DFT results

freestanding HfO2 membrane with (001) faces and 6 cation layers, derived from the polar oIII polymorph (Pca2_1), polar axis c, 1×2 cell, with 2 × (OH⁻ added on the positive face and H⁺ added on the negative face), doped with 1 La for Hf and 1 interstitial H per 52 Å² cell, dopants in the outermost cation layer at the polarization's positive face | one-shot HSE06 on r²SCAN+rVV10 orbitals and geometries (remark: the same calculation in r2SCAN+rVV10 missed its lab check; includes a lasting rearrangement of the host) | dopant segregation energy (mid-film reference, negative when segregation is favored) -1.877 eV per La